Simulation summary

Within PBEsol on rescaled r2SCAN geometries (VASP), Ge-site B at the (111) ESF in cubic Ge [Fd-3m, cubic] (0 charge state, dopant plus its carrier as at high doping levels, with respect to its bulk site) (remark: not checked against measurements) is found to have a site energy at 1.2 Å from the fault center (cubic stacking) of 0.002 eV and an E_seg (hexagonal stacking, 2.0 Å from the fault midplane) of 0.047 eV.
An In atom (neighbours O at 2.12, 2.14, 2.16, 2.16 and 2.22 Å; nearest metal Zn at 3.05 Å; 2.89 Å from the defect) at interstitial H (charge +1; as a hydroxyl; nearest metals Zn at 2.6 Å, Ga at 2.7 Å, Zn at 2.8 Å, Zn at 2.8 Å and In at 2.9 Å) in non-crystalline In–Ga–Zn oxide with [In]:[Ga]:[Zn] = 5:1:6 was studied in DFT-r2SCAN (remark: such values missed their lab check, which had only other elements; a learned potential made the glass), where its ¹¹⁵In C_Q equals 245 MHz and its asymmetry ηQ of the quadrupole coupling tensor equals 0.71.
An In atom (bonded to 5 O; 3.84 Å from the defect) at interstitial H (charge -1; as H on metal; nearest metals Zn at 1.7 Å, In at 1.8 Å, In at 2.8 Å, Ga at 3.3 Å and Zn at 3.5 Å) in amorphous InGaZnO4 (cooled at 3 K/ps) was studied in HSE06 on r2SCAN geometries (remark: such values missed their lab check, which had only other elements; a learned potential made the glass; usually not the lowest form at this charge), where its ¹¹⁵In C_Q equals -291 MHz.
Within one-shot HSE06 on r2SCAN+rVV10 orbitals and geometries, the 6-cation-layer α-Al2O3(11-20) slab (corundum, R-3c) in vacuum (top and bottom surfaces each with 4 H2O added per 36 Å², Miller indices of the 4.8 × 4.8 × 13.0 Å cell) (remark: not checked against measurements; some molecules are loosely bound and turn easily; sensitive to the arrangement of H; the k-mesh can miss a band edge) is found to have an electron affinity (E_vac − bulk EC), higher-E_vac face of -0.49 eV and a depth of the bulk conduction band minimum below vacuum on the lower-vacuum-level side of -1.01 eV.
Within r2SCAN+rVV10, a free-standing (100) film of 6 cation layers cut from polar orthorhombic (Pca21) HfO2 (polar axis c, with 1 × (O replaced by 2 F) on each face per 25 Å² cell) (remark: not checked against measurements) is found to have a surface energy σ (mean of both faces, relative to the crystal and free HF and H2O at 0 K) of 0.21 J/m^2, a formation energy relative to bulk monoclinic P21/c and gas-phase HF and H2O at 0 K of 98.8 meV per cation, a ΔE_bulk of the parent phase relative to the m-phase (P21/c) of 44.8 meV per cation, a substitution energy per O replaced with 2 F, relative to the clean slab, with HF as reactant and H2O as by-product (negative if exothermic) of -2.808 eV, an absolute value of the vacuum-level discontinuity across the film of 0.00 eV and an ionization energy shift with respect to the bare film (referenced to the bulk band edge, average of both faces) of 0.26 eV.
Within HSE06-D3(BJ) on r2SCAN+rVV10 geometries, a parallel bilayer of PtSe2 on GaSe in AbbA CaB stacking (sites lettered from the bottom, anions in capitals, strained to a common lattice) (remark: not checked against measurements; sensitive to the layer spacing, which this method didn't relax) is found to have a relative energy (AbbA BcA stacking taken as zero) of 0.39 meV per unit cell.
the gas-phase ligand exchange ScBr3 + Al(CH3)3 → Sc(CH3)Br2 + Al(CH3)2Br was studied in ωB97X-D3(BJ), where its d(Sc-Br) for the reacting bond of reactant 1 equals 2.41 Å, its first-reactant Mayer bond order for the Sc–Br bond that undergoes reaction equals 1.12, its first reactant's Hirshfeld charge on scandium equals 0.59 e, its R_Al–C (reacting bond in reactant 2) equals 1.96 Å, its BO_Mayer(Al–C) of the reacting bond in reactant 2 equals 1.05 and its charge on the aluminum centre in the second reactant by Hirshfeld partitioning equals 0.59 e.
Mo_i in cubic AlMo3 [Pm-3n, cubic] was studied in DFT-r2SCAN (remark: this method missed its lab check on diffusion in compounds), where its barrier height for migration equals 0.35 eV and its Q (formation plus migration), stoichiometric crystal at 300 °C equals 8.03 eV.